DFT results

Ti2InN in R-3m, #166, (11-20) surface plane, 9.2 Å film
functional: r2SCAN
electronic density of states near the Fermi level (within about 0.2 eV): 0.533 states/eV per atom

ScHfN2 in P4/mmm, (110) surface, 6.7 Å film
functional: r2SCAN+D3(BJ)+SOC
electronic density of states near the Fermi level (within about 0.2 eV): 0.208 states/eV per atom

ScZrGa4 in Imm2, #44
functional: MVS
electronic density of states near the Fermi level (within about 0.2 eV): 0.354 states/eV per atom

Sc2Pt2Ga in Immm, #71, (100) surface plane, 4.2 Å film
functional: optB88-vdW
electronic density of states near the Fermi level (within about 0.2 eV): 0.824 states/eV per atom

ScAu5, (010) film, about 8 Å thick, with Ni for the outermost Au
functional: PBEsol
electronic density of states near the Fermi level (within about 0.2 eV): 0.924 states/eV per atom
spin polarisation in the vicinity of the Fermi level: -19.77 %
max. atomic spin moment ms: 0.156 Bohr magnetons

Sc6Se5 in C2/m, #12, (010) surface plane, 11.3 Å film
functional: MVS
electronic density of states near the Fermi level (within about 0.2 eV): 0.705 states/eV per atom

Au3In4Sb2 in Immm, #71, (100) surface plane, 9.3 Å film
functional: PBEsol
electronic density of states near the Fermi level (within about 0.2 eV): 0.406 states/eV per atom

Ta5NbMo6 in Immm, #71, (001) surface plane, 20.3 Å film
functional: HSE06
electronic density of states near the Fermi level (within about 0.2 eV): 0.595 states/eV per atom

WRhNi6 in I4/mmm, #139, (100) surface plane, 3.6 Å film
functional: PBEsol
electronic density of states near the Fermi level (within about 0.2 eV): 1.382 states/eV per atom
spin polarisation in the vicinity of the Fermi level: -40.45 %
max. atomic spin moment ms: 0.404 Bohr magnetons

Pt3TaTeSe7 in Pm, #6, isolated sheet, 1 layer
functional: rVV10
electronic density of states near the Fermi level (within about 0.2 eV): 0.453 states/eV per atom

Ta3W2Mo2 in P-1, #2, (010) surface plane, 17.9 Å film
functional: vdW-DF3-opt1
electronic density of states near the Fermi level (within about 0.2 eV): 0.686 states/eV per atom

MoNi4 in I4/m
functional: LDA
electronic density of states near the Fermi level (within about 0.2 eV): 1.027 states/eV per atom

Hf2MnRh in Fm-3m, #225, (110) surface plane, 6.7 Å film
functional: PBEsol
electronic density of states near the Fermi level (within about 0.2 eV): 0.997 states/eV per atom
spin polarisation in the vicinity of the Fermi level: -39.09 %
max. atomic spin moment ms: 2.427 Bohr magnetons

Ca2Au2Al, (100) film, about 15 Å thick (on the ordered crystal's own axes), with Hg for the outermost Au
functional: r2SCAN
electronic density of states near the Fermi level (within about 0.2 eV): 0.570 states/eV per atom

Co2NiCu3 in P3m1, #156
functional: r2SCAN
electronic density of states near the Fermi level (within about 0.2 eV): 0.651 states/eV per atom
spin polarisation in the vicinity of the Fermi level: -54.55 %
VRH shear modulus G: 71.00 GPa
Hill Young's modulus EH: 188.6 GPa
elastic constant C11: 312.9 GPa
elastic constant C12: 164.1 GPa

Sc5GeS5, slab cut parallel to the (100) plane, about 11 Å thick (on the ordered crystal's own axes), with Y for the outermost Sc
functional: r2SCAN-L
electronic density of states near the Fermi level (within about 0.2 eV): 0.314 states/eV per atom

MgScRhPd in F-43m, #216
functional: r2SCAN+SOC
electronic density of states near the Fermi level (within about 0.2 eV): 0.471 states/eV per atom
mean Fermi velocity ⟨vF⟩: 4.087 10⁵ m/s

Sc2Co2Zn in Immm, #71, (100) surface plane, 5.9 Å film
functional: rev-vdW-DF2
electronic density of states near the Fermi level (within about 0.2 eV): 0.896 states/eV per atom

Sc5PtAu4 in P4/mmm, #123, (101) surface plane, 9.9 Å film
functional: r2SCAN+SOC
electronic density of states near the Fermi level (within about 0.2 eV): 0.657 states/eV per atom

ScTi2Zn6 in P6/mmm, #191, (10-10) surface plane, 19.1 Å film
functional: r2SCAN+rVV10
electronic density of states near the Fermi level (within about 0.2 eV): 0.885 states/eV per atom

IrPtSn4 in P4/mmm, #123, (101) surface plane, 11.1 Å film
functional: HSE06
electronic density of states near the Fermi level (within about 0.2 eV): 0.211 states/eV per atom

ZrIrPdAl in F-43m, #216, (110) surface plane, 9.0 Å film
functional: r2SCAN
electronic density of states near the Fermi level (within about 0.2 eV): 0.590 states/eV per atom

LaAu2ZnGa2 in P-3m1, #164, (11-20) surface plane, 4.4 Å film
functional: PBEsol
electronic density of states near the Fermi level (within about 0.2 eV): 0.628 states/eV per atom

Ru3Ni in P-6m2, #187, (11-20) surface plane, 4.0 Å film
functional: optB86b-vdW
electronic density of states near the Fermi level (within about 0.2 eV): 1.616 states/eV per atom

Co2PtAl3 in P4/mmm, #123
functional: HSE06
electronic density of states near the Fermi level (within about 0.2 eV): 0.174 states/eV per atom

IrRhCoCu in P3m1, #156, (11-20) surface plane, 5.3 Å film
functional: PBEsol
electronic density of states near the Fermi level (within about 0.2 eV): 1.336 states/eV per atom
spin polarisation in the vicinity of the Fermi level: -14.30 %
max. atomic spin moment ms: 1.920 Bohr magnetons

GdRuSi in P4/nmm, #129, (100) surface plane, 8.3 Å film
functional: r2SCAN
electronic density of states near the Fermi level (within about 0.2 eV): 0.642 states/eV per atom
spin polarisation in the vicinity of the Fermi level: -15.70 %
max. atomic spin moment ms: 6.918 Bohr magnetons

Ti4GaS8 in F-43m, (001) surface, 4.9 Å film
functional: r2SCAN
electronic density of states near the Fermi level (within about 0.2 eV): 0.723 states/eV per atom

IrCu, slab cut parallel to the (110) plane, about 8 Å thick ({110} on the underlying tetragonal axes), with Ag for the outermost Cu
functional: LDA
electronic density of states near the Fermi level (within about 0.2 eV): 1.064 states/eV per atom

Sr2Cu, (110) film, about 8 Å thick
functional: HSE06
electronic density of states near the Fermi level (within about 0.2 eV): 0.778 states/eV per atom

Hf3Pd2In3 in P-62m, #189, (10-10) surface plane, 12.9 Å film
functional: AM05
electronic density of states near the Fermi level (within about 0.2 eV): 0.753 states/eV per atom

Pd3Se2 in Cmcm, (100) surface, 5.4 Å film
functional: r2SCAN
remark: doubtful
electronic density of states near the Fermi level (within about 0.2 eV): 0.431 states/eV per atom